First-principles data

With r2SCAN+rVV10, we obtain for Li2Si6O13 [P-1] a calculated density of 2.30 g/cm3 and an E$_{coh}$ of 6.23 eV atom⁻¹. With a learned potential, quasi-harmonic to first order, on a structure that the potential relaxed and DFT didn't, we obtain for MgRuSi [P4/nmm] a MLIP-predicted c-axis CTE at room temperature of 10.0 ×10⁻⁶ K⁻¹. With r2SCAN, we obtain for Al1 Ca1 [Pm-3m] a cell volume per atom of 26 Å3/atom. Calculations on K3NaS3Cl2 [Pmn21] with r2SCAN+rVV10 yield a magnetic moment of 0.0 μB/atom.